Simulation summary

compound; system; theory; remark; insertion energy of the intact molecule from the gas phase to a site beside the bond in the empty glass [eV]
hydrogenated amorphous silicon-carbon alloy (a-SiC:H) with 42 at.% H (model composition Si₄₀C₄₄H₆₀); reaction Si-H + H2S → Si-SH + H2 of one molecule with one Si-H bond, cleavage of one 1.49 Å bond chosen for a low-lying product, between an attacked Si bonded to 1 H and 3 C and a leaving H bonded to 1 Si; PBE0-D3(BJ) on r2SCAN+rVV10 geometries; "not checked against measurements; the glass is a bond-switching model"; 0.42
amorphous-phase ZrSiO₄; reaction Si-O + H2 → Si-H + H-O of one molecule with one Si-O bond, at a representative 1.67 Å Si–O bond, with the attacked Si coordinated by 4 O, and the leaving O by 1 Si and 2 Zr at 126° and 129° to that bond; PBE0-D3(BJ) on r2SCAN+rVV10 geometries; "not checked against measurements; a learned potential made the glass; the search is unsure in glasses with a metal"; 0.06
amorphous Si2N2O; reaction Si-N + CH3OH → Si-OCH3 + H-N of one molecule with one Si-N bond, at one 1.69 Å bond picked as typical, with the attacked Si bonded to 1 O and 3 N, and the leaving N to 3 Si at angles of 90° and 156° to the bond; r2SCAN on r2SCAN+rVV10 geometries; "not checked against measurements; a learned potential made the glass; other bonds change too"; 1.99
amorphous-phase GeSe₂; reaction Se-Se + HBr → Se-Br + H-Se of one molecule with one Se-Se bond, single bond picked as typical, 2.34 Å, attacked Se with Se/Ge neighbour counts 1/1, leaving Se with Se/Ge counts 1/1, angle 102° to the bond; r2SCAN+rVV10; "not checked against measurements; a learned potential made the glass"; -0.47
amorphous Si4O5N2; reaction Si-O + HCl → Si-Cl + H-O of one molecule with one Si-O bond, at one 1.64 Å bond picked as typical, with the attacked Si bonded to 3 O and 1 N, and the leaving O to 2 Si at an angle of 117° to the bond; PBE0-D3(BJ) on r2SCAN+rVV10 geometries; "not checked against measurements; a learned potential made the glass"; 0.87
amorphous MgAl2O4; reaction Mg-O + HF → Mg-F + H-O of one molecule with one Mg-O bond, at one 1.96 Å bond picked for a low transition state, with the attacked Mg bonded to 5 O, and the leaving O to 2 Al and 1 Mg at angles of 109° and 133° to the bond; rev-vdW-DF2 on r2SCAN+rVV10 geometries; "not checked against measurements; a learned potential made the glass; other bonds change too; the search is unsure in glasses with a metal"; -0.48
amorphous Hf2Si2O5N2; reaction Si-N + H2 → Si-H + H-N of one molecule with one Si-N bond, at one 1.78 Å bond picked for a low product, with the attacked Si bonded to 3 O and 1 N, and the leaving N to 3 Si at angles of 116° and 120° to the bond; r2SCAN on r2SCAN+rVV10 geometries; "not checked against measurements; a learned potential made the glass; the search is unsure in glasses with a metal"; 0.46
amorphous-phase La₂Hf₂O₇; reaction La-O + NH3 → La-NH2 + H-O of one molecule with one La-O bond, for one 2.43 Å bond chosen for a low-energy transition state, attacked La bonded to 5 O, leaving O bonded to 1 Hf and 2 La at 118° and 129° to that bond; rev-vdW-DF2 on r2SCAN+rVV10 geometries; "not checked against measurements; a learned potential made the glass; other bonds change too; the search is unsure in glasses with a metal"; 0.12
hydrogenated amorphous silicon, with 10% H (modelled as H12Si108); reaction Si-H + HCl → Si-Cl + H2 of one molecule with one Si-H bond, at one 1.5 Å bond picked as typical, with the attacked Si bonded to H at 1.50, Si at 2.38, Si at 2.39 and Si at 2.41 Å, and the leaving H to 1 Si; PBE0-D3(BJ) on r2SCAN+rVV10 geometries; "not checked against measurements; a learned potential made the glass; some cells of the glass have a lower form"; 0.61
amorphous-phase As₂Se₃; reaction Se-Se + H2 → Se-H + H-Se of one molecule with one Se-Se bond, one 2.37 Å target bond screened for a low TS, attacked Se coordinated by 1 Se and 1 As, leaving Se coordinated by 1 Se and 1 As at 86° to the bond; rev-vdW-DF2 on r2SCAN+rVV10 geometries; "not checked against measurements; a learned potential made the glass"; 0.06
silicon-rich hydrogenated amorphous silicon nitride (SiN:H) with 13% H (modelled as Si52N56H16); reaction Si-Si + NH3 → Si-NH2 + H-Si of one molecule with one Si-Si bond, at one 2.34 Å bond picked as typical, with the attacked Si bonded to 3 N and 1 Si, and the leaving Si to 2 N and 2 Si at angles of 98°, 118° and 121° to the bond; PBE0-D3(BJ) on r2SCAN+rVV10 geometries; "not checked against measurements; the glass is a bond-switching model; other bonds change too"; 0.88